Calculations on a C atom (in C5H7O2; bonded to O and 2 C; one of 2 alike) of reacted acetylacetone (enol) (split into C5H7O2 (on Hf) and H (on N)) on amino-functionalized (001) facet of monoclinic-phase HfO2, carrying 3.8 NH2 bridges and 3.8 OH bridges per nm² (surface coverage 0.95 nm⁻²) with PBEsol ΔSCF on r2SCAN+rVV10 geometries (remark: not checked against measurements; the surface is metastable, as it has a lower form; other products may be lower; less sure, as electrons probably drifted into a level that the hole pulls down) yield a C 1s core-level shift (CLS) vs. C bonded to O and 2 C in gas-phase Hacac (C–O 1.25 Å, C–C 1.43–1.50 Å) of -1.10 eV.